DFT results

Within DFT (r2SCAN), ZnInON [Pca2₁] is found to have an isotropic average of the electronic dielectric tensor of 6.76.
CaSc₂VO₆ [P1] was studied in r2SCAN+U, where its constant-volume specific heat capacity at 298 K equals 0.690 J/g·K.
TiSn₃O₈ [Immm] was studied in DFT (r2SCAN), where its mean phonon frequency ⟨ω⟩ for Ti atoms equals 289 cm-1, its mean phonon frequency ⟨ω⟩ for Sn atoms equals 211 cm-1 and its mean phonon frequency ⟨ω⟩ for O atoms equals 460 cm-1.
orthorhombic cobalt diselenide [Pnnm] was studied in DFT (r2SCAN), where its net magnetization equals 0.33 μB/atom.